Task: estimate the HSE06 hybrid DFT result for Ti on Hf's site next to interstitial F in monoclinic HfO2 in P21/c (charge -2, spin 1/2, about C1 symmetry, nucleus: O with 1 Ti at 1.97 Å and 2 Hf at 2.05 to 2.08 Å, 1.97 Å from the atom with the most spin).
Answer: p-orbital spin population in the atom's PAW sphere -0.010 electrons